the aqueous cleavage of the Si-C bond of Si(CH2SiH3)2F-CH2SiH3 (a cluster model of SiC or SiCO) by water (3 further explicit waters, in pure water, an alternative to the lowest path found, associative path) was studied in r2SCAN-D4/SMD//B3LYP-D4 (remark: this method missed its lab check), where its overall free-energy barrier ΔG‡ (25 °C, largest climb from the reactants or any earlier minimum) equals 171.6 kJ/mol.

aqueous-phase scission of the germanium–silicon bond in GeH(SiH₃)F-SiH₃ (a molecular model for SiGe) by HF (1 M etchant, 3 more waters treated explicitly, associative channel) was studied in ωB97M-V/SMD//B3LYP-D4 (remark: this method missed its lab check; ωB97M-V's barriers for Ge and SiGe are far above those from measured etch rates), where its overall free-energy barrier ΔG‡ (25 °C, largest climb from the reactants or any earlier minimum) equals 154.7 kJ/mol, its log10 k (Eyring, per bond, k in s⁻¹, 25 °C, 1 M etchant) equals -14.3 and its base-10 logarithm of the second-order rate constant per bond in L/(mol·s) from the Eyring equation at 25 °C and infinite dilution equals -14.3.

Within r2SCAN-D4/SMD//B3LYP-D4, the aqueous cleavage of the Zn-O bond of Zn(OH)(H2O)2-OZn(OH)(H2O)2 (a cluster model of an oxide of In, Ga, Zn or Sn, such as IGZO or ITO) by HCl (3 further explicit waters, etchant at 1 mol/L, its parts already together, a path on which the metal first binds the new group) (remark: this method missed its lab check; the metal has fewer neighbors than in many solids, so may react far more easily than its film; the metal may hold too few waters; ωB97M-V's barriers on metals are below measured ones; forms with a further bridge, which can be much lower, were left out) is found to have an overall free-energy barrier ΔG‡ (25 °C, largest climb from the reactants or any earlier minimum) of 43.3 kJ/mol and a base-10 logarithm of the per-bond Eyring rate in s⁻¹ at 25 °C and a pre-associated etchant concentration of 1 mol L⁻¹ of 5.2.

Within ωB97M-V/SMD//B3LYP-D4, aqueous-phase scission of the vanadium–oxygen bond in VO(OH)₂-OVO(OH)₂ (a molecular model for V₂O₅) by HF (1 M etchant, 3 more waters treated explicitly, bond from the metal to the incoming group forms first) (remark: this method missed its lab check; the metal has fewer neighbors than in many solids, so may react far more easily than its film; the metal may hold too few waters; ωB97M-V's barriers on metals are below measured ones; forms with a further bridge, which can be much lower, were left out) is found to have an overall free-energy barrier ΔG‡ (25 °C, largest climb from the reactants or any earlier minimum) of 55.9 kJ/mol and a log10 k (Eyring, per bond, k in s⁻¹, 25 °C, 1 M etchant) of 3.0.

the aqueous oxidation of the Ga-P bond of GaCl2(H2O)-PH2 (a cluster model of GaP) by H2O2 (3 further explicit waters, etchant at 1 mol/L, an alternative to the lowest path found, multistep oxidation) was studied in ωB97M-V/C-PCM//B3LYP-D4 (remark: this method missed its lab check; probably too high, as this functional overestimates saddles with a long O-O bond; the metal has fewer neighbors than in many solids, so may react far more easily than its film; the metal may hold too few waters; ωB97M-V's barriers on metals are below measured ones), where its overall free-energy barrier ΔG‡ (25 °C, largest climb from the reactants or any earlier minimum) equals 106.1 kJ/mol.

Within PBE0-D3(BJ)/SMD//B3LYP-D4, Si–O bond cleavage in SiF₃-OSiH₃ (a cluster model of SiO₂) by HF₂⁻ in aqueous solution (1 M etchant, 3 more waters treated explicitly, associative channel) (remark: this method missed its lab check; rough, as its top isn't a saddle) is found to have an overall free-energy barrier ΔG‡ (25 °C, largest climb from the reactants or any earlier minimum) of 30.4 kJ/mol and a log10 k (Eyring, per bond, k in s⁻¹, 25 °C, 1 M etchant) of 7.5.

the breaking of the Si-N bond of the SiN_x model cluster Si(NH₂)₃-NHSi(OH)₃ by the HF/H₃O⁺ pair in water (associative route in 1 M pre-associated etchant with 3 extra explicit solvent waters, an alternative to the lowest-lying route located) was studied in PBE0-D3(BJ)/SMD//B3LYP-D4 (remark: this method missed its lab check; ωB97M-V's Si-N barriers are far below those from measured etch rates), where its overall free-energy barrier ΔG‡ (25 °C, largest climb from the reactants or any earlier minimum) equals 83.5 kJ/mol.

Within LC-ωPBE-D3(BJ)/SMD//B3LYP-D4, the aqueous cleavage of the Ge-O bond of Ge(OH)3-OGeH3 (a cluster model of GeO2) by H3PO4 (3 further explicit waters, etchant at 1 mol/L, associative path) (remark: this method missed its lab check) is found to have an overall free-energy barrier ΔG‡ (25 °C, largest climb from the reactants or any earlier minimum) of 39.8 kJ/mol and a log10 k (Eyring, per bond, k in s⁻¹, 25 °C, 1 M etchant) of 5.8.

Within ωB97M-V/SMD//B3LYP-D4, the aqueous reaction in which HBr breaks the Sn-O bond of the Sn(CH₃)(OH)₂-OSn(OH)₂CH₃ cluster (a model for a tin-oxo metal oxide resist) (explicit solvation by 3 extra waters, 1 molar etchant in preassociated form, bond from metal to entering group formed first) (remark: this method missed its lab check; rough, as its top isn't a saddle; the metal has fewer neighbors than in many solids, so may react far more easily than its film; the metal may hold too few waters; ωB97M-V's barriers on metals are below measured ones; forms with a further bridge, which can be much lower, were left out) is found to have an overall free-energy barrier ΔG‡ (25 °C, largest climb from the reactants or any earlier minimum) of 44.8 kJ/mol and a base-10 logarithm of the per-bond Eyring rate in s⁻¹ at 25 °C and a pre-associated etchant concentration of 1 mol L⁻¹ of 4.9.

the aqueous reaction Si(NHSiH₃)₃-NH₂ + HF₂⁻ (Si–N scission, SiN_x cluster model) (1 M etchant, 3 more waters treated explicitly, associative channel) was studied in r2SCAN-D4/SMD//B3LYP-D4 (remark: this method missed its lab check; ωB97M-V's Si-N barriers are far below those from measured etch rates), where its overall free-energy barrier ΔG‡ (25 °C, largest climb from the reactants or any earlier minimum) equals 29.9 kJ/mol and its log10 k (Eyring, per bond, k in s⁻¹, 25 °C, 1 M etchant) equals 7.6.

the aqueous cleavage of the Si-N bond of Si(SiH3)(NH2)2-NHSiH3 (a cluster model of silicon-rich nitride) by water (helped by H3PO4) (etchant conc. 1 M, 3 added explicit waters, 2nd alternate to the lowest path located, associative type) was studied in ωB97M-V/C-PCM//B3LYP-D4 (remark: this method missed its lab check; ωB97M-V's Si-N barriers are far below those from measured etch rates), where its overall free-energy barrier ΔG‡ (25 °C, largest climb from the reactants or any earlier minimum) equals 76.1 kJ/mol.

Within r2SCAN-D4/SMD//B3LYP-D4, the breaking of the Si-N bond of the SiN_x model cluster SiF₃-N(SiH₃)₂ by the HF/H₃O⁺ pair in water (associative route in 1 M pre-associated etchant with 3 extra explicit solvent waters, an alternative to the lowest-lying route located) (remark: this method missed its lab check; ωB97M-V's Si-N barriers are far below those from measured etch rates) is found to have an overall free-energy barrier ΔG‡ (25 °C, largest climb from the reactants or any earlier minimum) of 47.1 kJ/mol.

Within PBE0-D3(BJ)/SMD//B3LYP-D4, aqueous-phase scission of the titanium–oxygen bond in Ti(OH)₂F-OTi(OH)₃ (a molecular model for TiO₂) by H₃PO₄ (3 additional explicit waters, etchant concentration 1 mol L⁻¹, via initial coordination of the entering ligand to the metal, not the lowest route located) (remark: this method missed its lab check; rough, as a constrained structure stands in for a saddle; the metal has fewer neighbors than in many solids, so may react far more easily than its film; the metal may hold too few waters; ωB97M-V's barriers on metals are below measured ones; forms with a further bridge, which can be much lower, were left out) is found to have an overall free-energy barrier ΔG‡ (25 °C, largest climb from the reactants or any earlier minimum) of 47.7 kJ/mol.

the reaction SiH(OSiH₃)(SiH₃)-SiH₃ + HF₂⁻ (Si-Si cleavage, aqueous, Si native oxide cluster model) (1 M etchant, 3 more waters treated explicitly, associative channel) was studied in LC-ωPBE-D3(BJ)/SMD//B3LYP-D4 (remark: this method missed its lab check; rough, as its top isn't a saddle), where its overall free-energy barrier ΔG‡ (25 °C, largest climb from the reactants or any earlier minimum) equals 88.8 kJ/mol and its log10 k (Eyring, per bond, k in s⁻¹, 25 °C, 1 M etchant) equals -2.8.

the Hf-O bond-breaking reaction in wet etching of Hf silicate by aqueous HCl (cluster model HfF₃-OSi(OH)₃) (extra explicit H2O: 3, etchant: 1 M and pre-associated, path: alternative to the lowest found, first step: metal binds the incoming group) was studied in ωB97M-V/SMD//B3LYP-D4 (remark: this method missed its lab check; the metal has fewer neighbors than in many solids, so may react far more easily than its film; the metal may hold too few waters; ωB97M-V's barriers on metals are below measured ones; forms with a further bridge, which can be much lower, were left out), where its overall free-energy barrier ΔG‡ (25 °C, largest climb from the reactants or any earlier minimum) equals 39.8 kJ/mol.

Within ωB97M-V/SMD//B3LYP-D4, the aqueous cleavage of the Si-O bond of SiH(OSiH3)2-OSiH3 (a cluster model of hydrogen silsesquioxane) by acid hydrolysis with H3O⁺ (explicit solvation by 3 further H2O, 1 mol dm⁻³ etchant, associative mechanism as an alternative to the lowest route found) (remark: this method missed its lab check; probably too high, as the hydronium must stay beside the bond) is found to have an overall free-energy barrier ΔG‡ (25 °C, largest climb from the reactants or any earlier minimum) of 92.4 kJ/mol.

Within PBE0-D3(BJ)/SMD//B3LYP-D4, aqueous-phase scission of the gallium–phosphorus bond in Ga(OH)₂(H₂O)-PH₂ (a molecular model for GaP) by HF (1 M etchant, 6 more waters treated explicitly, bond from the metal to the incoming group forms first) (remark: this method missed its lab check; the metal has fewer neighbors than in many solids, so may react far more easily than its film; the metal may hold too few waters; ωB97M-V's barriers on metals are below measured ones) is found to have an overall free-energy barrier ΔG‡ (25 °C, largest climb from the reactants or any earlier minimum) of 62.0 kJ/mol and a log10 k (Eyring, per bond, k in s⁻¹, 25 °C, 1 M etchant) of 1.9.

the aqueous oxidation of the Si-H bond of SiH(GeH3)F-H (a cluster model of SiGe) by H2O2 (3 further explicit waters, etchant at 1 mol/L, multistep oxidation) was studied in ωB97M-V/SMD//B3LYP-D4 (remark: this method missed its lab check), where its overall free-energy barrier ΔG‡ (25 °C, largest climb from the reactants or any earlier minimum) equals 104.2 kJ/mol, its log10 k (Eyring, per bond, k in s⁻¹, 25 °C, 1 M etchant) equals -5.5 and its base-10 logarithm of the second-order rate constant per bond in L/(mol·s) from the Eyring equation at 25 °C and infinite dilution equals -5.5.

attack of F⁻ in water that cleaves the Si–N bond at the SiF-NH corner of a Si₄(NH)₆ cage (a model of silicon nitride with the other corners H-capped) (1 M etchant, 3 more waters treated explicitly, associative channel) was studied in ωB97M-V/SMD//B3LYP-D4 (remark: this method missed its lab check; ωB97M-V's Si-N barriers are far below those from measured etch rates), where its overall free-energy barrier ΔG‡ (25 °C, largest climb from the reactants or any earlier minimum) equals 59.1 kJ/mol, its log10 k (Eyring, per bond, k in s⁻¹, 25 °C, 1 M etchant) equals 2.4 and its base-10 logarithm of the second-order rate constant per bond in L/(mol·s) from the Eyring equation at 25 °C and infinite dilution equals 2.4.

Si–O bond cleavage in Si(OSiH₃)₂Cl-OSiH₃ (a cluster model of SiO₂) by OH⁻ in aqueous solution (1 M etchant, 3 more waters treated explicitly, associative channel) was studied in ωB97M-V/C-PCM//B3LYP-D4 (remark: this method missed its lab check), where its overall free-energy barrier ΔG‡ (25 °C, largest climb from the reactants or any earlier minimum) equals 59.7 kJ/mol and its log10 k (Eyring, per bond, k in s⁻¹, 25 °C, 1 M etchant) equals 2.3.

Within PBE0-D3(BJ)/SMD//B3LYP-D4, the aqueous cleavage of the Zn-O bond of Zn(OH)(H2O)2-OGa(OH)2(H2O) (a cluster model of an oxide of In, Ga, Zn or Sn, such as IGZO or ITO) by H2O2 (keeping its O-O bond) (3 additional explicit waters, etchant concentration 1 mol L⁻¹, via initial coordination of the entering ligand to the metal, not the lowest route located) (remark: this method missed its lab check; the metal has fewer neighbors than in many solids, so may react far more easily than its film; the metal may hold too few waters; ωB97M-V's barriers on metals are below measured ones; forms with a further bridge, which can be much lower, were left out) is found to have an overall free-energy barrier ΔG‡ (25 °C, largest climb from the reactants or any earlier minimum) of 17.6 kJ/mol.

the Ti(OH)₃-NHTi(OH)₃ + H₂SO₄ reaction in water (Ti–N cleavage, cluster model of an oxidized Ti nitride surface) (extra explicit H2O: 3, etchant: 1 M and pre-associated, path: alternative to the lowest found, first step: metal binds the incoming group) was studied in r2SCAN-D4/SMD//B3LYP-D4 (remark: this method missed its lab check; the metal has fewer neighbors than in many solids, so may react far more easily than its film; the metal may hold too few waters; ωB97M-V's barriers on metals are below measured ones; forms with a further bridge, which can be much lower, were left out), where its overall free-energy barrier ΔG‡ (25 °C, largest climb from the reactants or any earlier minimum) equals 46.4 kJ/mol.

ethylenediamine-promoted hydrolytic cleavage of the Si–N bond of Si(NH₂)₃-N(SiH₃)₂ (a cluster representing silicon nitride) in water (1 M etchant, 3 more waters treated explicitly, associative channel) was studied in r2SCAN-D4/SMD//B3LYP-D4 (remark: this method missed its lab check; probably overstates the barrier, as another protonated group would leave first; ωB97M-V's Si-N barriers are far below those from measured etch rates), where its Gibbs free energy barrier at 25 °C (largest rise from the reactants or any preceding minimum, including off-path minima) equals 76.6 kJ/mol and its log10 k (Eyring, per bond, k in s⁻¹, 25 °C, 1 M etchant) equals -0.6.

Within PBE0-D3(BJ)/SMD//B3LYP-D4, the oxidation of the Ga–P bond in GaP (modeled as the cluster Ga(OH)₂(H₂O)-PH₂) by H₂O₂ together with H₃O⁺ in water (3 additional explicit water molecules, 1 M preassociated etchant, stepwise oxidation) (remark: this method missed its lab check; the metal has fewer neighbors than in many solids, so may react far more easily than its film; the metal may hold too few waters; ωB97M-V's barriers on metals are below measured ones) is found to have an overall free-energy barrier ΔG‡ (25 °C, largest climb from the reactants or any earlier minimum) of 89.3 kJ/mol and a base-10 logarithm of the per-bond Eyring rate in s⁻¹ at 25 °C and a pre-associated etchant concentration of 1 mol L⁻¹ of -2.9.

the aqueous-phase oxidation of Si(OH)₃-SiH₃ (a model cluster for silicon) by HO₂⁻ at the Si-Si bond (additional explicit waters: none, etchant: 1 mol/L, oxidation mechanism: stepwise) was studied in DLPNO-CCSD(T)/CBS//B3LYP-D4 plus ωB97M-V/SMD solvation (remark: this method missed its lab check; with so few waters the separated reactants lie too high, so the etchant seems too reactive), where its overall free-energy barrier ΔG‡ (25 °C, largest climb from the reactants or any earlier minimum) equals 34.5 kJ/mol and its log10 k (Eyring, per bond, k in s⁻¹, 25 °C, 1 M etchant) equals 6.7.

Within ωB97M-V/C-PCM//B3LYP-D4, the aqueous oxidation of the Si-H bond of Si(OSiH3)3-H (a cluster model of silicon's native oxide) by ClO⁻ (extra explicit H2O: 3, etchant: 1 mol/L, reaction type: multistep oxidation) (remark: this method missed its lab check) is found to have an overall free-energy barrier ΔG‡ (25 °C, largest climb from the reactants or any earlier minimum) of 68.8 kJ/mol and a log10 k (Eyring, per bond, k in s⁻¹, 25 °C, 1 M etchant) of 0.7.

the Al-O bond-breaking reaction in wet etching of Al silicate by aqueous HCl (cluster model Al(OH)₂(H₂O)-OSi(OH)₃) (explicit solvation by 3 extra waters, 1 molar etchant in preassociated form, bond from metal to entering group formed first) was studied in PBE0-D3(BJ)/SMD//B3LYP-D4 (remark: this method missed its lab check; the metal has fewer neighbors than in many solids, so may react far more easily than its film; the metal may hold too few waters; ωB97M-V's barriers on metals are below measured ones; forms with a further bridge, which can be much lower, were left out), where its overall free-energy barrier ΔG‡ (25 °C, largest climb from the reactants or any earlier minimum) equals 50.4 kJ/mol and its base-10 logarithm of the per-bond Eyring rate in s⁻¹ at 25 °C and a pre-associated etchant concentration of 1 mol L⁻¹ equals 4.0.

Within LC-ωPBE-D3(BJ)/SMD//B3LYP-D4, the aqueous cleavage of the Ge-Si bond of Ge(GeH3)2(OH)-SiH3 (a cluster model of SiGe) by OH⁻ (3 further explicit waters, etchant at 1 mol/L, associative path) (remark: this method missed its lab check; ωB97M-V's barriers for Ge and SiGe are far above those from measured etch rates) is found to have an overall free-energy barrier ΔG‡ (25 °C, largest climb from the reactants or any earlier minimum) of 99.2 kJ/mol and a log10 k (Eyring, per bond, k in s⁻¹, 25 °C, 1 M etchant) of -4.6.

the reaction of OH⁻ with Si(OSiH₃)₂(GeH₃)-GeH₃ in water, breaking the Si–Ge bond (cluster model of native-oxide-covered SiGe) (1 M etchant, 3 more waters treated explicitly, associative channel) was studied in LC-ωPBE-D3(BJ)/SMD//B3LYP-D4 (remark: this method missed its lab check; ωB97M-V's barriers for Ge and SiGe are far above those from measured etch rates), where its overall free-energy barrier ΔG‡ (25 °C, largest climb from the reactants or any earlier minimum) equals 42.3 kJ/mol and its log10 k (Eyring, per bond, k in s⁻¹, 25 °C, 1 M etchant) equals 5.4.

Within r2SCAN-D4/SMD//B3LYP-D4, the aqueous cleavage of the Si-O bond of Si(OH)3-OH by HF2⁻ with NH4⁺ (microsolvated by 3 additional H2O, c(preassociated etchant) = 1 mol/L, associative path) (remark: this method missed its lab check) is found to have an overall free-energy barrier ΔG‡ (25 °C, largest climb from the reactants or any earlier minimum) of 40.8 kJ/mol and a base-10 logarithm of the per-bond Eyring rate in s⁻¹ at 25 °C and a pre-associated etchant concentration of 1 mol L⁻¹ of 5.7.

the aqueous reaction between the OH⁻ anion and Si(OH)F₂-F that breaks the Si–F bond (explicit solvation by 3 further H2O, 1 mol dm⁻³ etchant, associative mechanism as an alternative to the lowest route found) was studied in r2SCAN-D4/SMD//B3LYP-D4 (remark: this method missed its lab check), where its overall free-energy barrier ΔG‡ (25 °C, largest climb from the reactants or any earlier minimum) equals 42.3 kJ/mol.

HF attack on SiF₃-CH(SiH₃)₂ (a cluster representing SiC or SiCO) in water leading to Si–C cleavage (1 M etchant, 3 more waters treated explicitly, associative channel) was studied in LC-ωPBE-D3(BJ)/SMD//B3LYP-D4 (remark: this method missed its lab check), where its overall free-energy barrier ΔG‡ (25 °C, largest climb from the reactants or any earlier minimum) equals 148.8 kJ/mol and its log10 k (Eyring, per bond, k in s⁻¹, 25 °C, 1 M etchant) equals -13.3.